With r²SCAN, we obtain for the (210) face of barite (BaSO4) an ionization potential of 7.14 eV. With r2SCAN+rVV10, we obtain for P2S7 [P21/c] a magnetic moment of 0.00 μB/atom. Calculations on La2MgNiO5 (lanthanum magnesium nickel oxide) [P21/m] with r2SCAN+U yield a largest atomic moment of 1.67 μB and a lead of parallel spins over the best other order of -74 meV per magnetic atom. With r2SCAN+rVV10, we obtain for Bi2WO7 (bismuth tungsten oxide) [Cc] a volume of 15.5 Å³/atom. With r²SCAN, we obtain for CuIn2WO4 (copper indium tungsten oxide) [P2/m] a formation energy of -1.50 eV/atom. With AFQMC on cohesion (against r2SCAN+rVV10), we obtain for wurtzite AlP [P63mc] a correction by AFQMC to the cohesive energy of -0.06 eV per atom. Calculations on Tl3FeI5 (thallium iron iodide) [Pma2] with r2SCAN+U+rVV10 yield a volume of 37.0 Å³/atom. With PBEsol+DMFT at 600 K with a fixed double counting, paramagnetic, we obtain for intermetallic TiW2Co [Fm-3m] (double counting: fixed, bands: pbesol, kelvin: 600) a paramagnet's gap by DMFT of 0.0 eV, a mass enhancement by DMFT of 1.46, an electronic heat capacity coefficient γ by DMFT, per formula unit of 23.0 mJ/(mol K²), a paramagnet's largest lasting local moment along one axis by DMFT of 0.58 μB and a largest instantaneous local moment along one axis by DMFT of 1.60 μB. With r2SCAN+U, we obtain for ZnNiPtO4 (zinc nickel platinum oxide) [Imma] a volume of 11.0 Å³/atom. Calculations on ilmenite-type CaPbO3 with r2SCAN+rVV10 yield a density of 6.86 g/cm³, an energy above competing phases of -13 meV/atom and a cohesive energy of 4.79 eV/atom. With r²SCAN, we obtain for Mn2PbAs2 (manganese lead arsenide) [I4/mmm] a volume of 21.6 Å³/atom. Calculations on ThNI [P4/nmm] (gap: G0W0, wavelength: 589, thickness: 500) with r2SCAN with independent particles and G0W0's gap, where absorption reaches 1 per μm (remark: by direct transitions alone, 0.84 eV above the indirect gap) yield a photon energy at which absorption reaches 1 per μm of 5.03 eV.